Within PBEsol, Ba₂Pd intermetallic in No. 123 is found to have a volume of 41.3 Å^3/atom.
FeBa₂KGe₂O₈ in No. 164 was studied in r2SCAN+U, where its volume equals 15.0 Å^3/atom.